DFT results

crystal; space group; functional; remark; result
Ti6Fe2Co3Ir; I4mm; r²SCAN; doubtful; atomic volume 14 Å^3/atom
Ni6IrCo; P4/mmm; r²SCAN; -; "mean density of states in a window of roughly ±0.2 eV centred on E_F 1.137 states/eV per atom; spin polarization P close to the Fermi level -70.66 %; highest spin magnetic moment among all atomic sites 2.021 Bohr magnetons"